Computed values

| Crystal | Symmetry | Method | Calculated density [g/cm³] | Energy relative to competing phases [meV/atom] |
|---|---|---|---|---|
| NaCrGe2O6 | #15 | r²SCAN+U | 4.59 | -6 |